Calculated properties

1. gas-phase dissociative electron attachment e⁻ + Hf(iPr)(NMe2)3 → Hf(iPr)(NMe2)2⁻ + NMe2: B2GP-PLYP-D3(BJ)//ωB97X-D3(BJ) (remark: not checked against measurements) thermochemical threshold Eth(0 K) 4.12 eV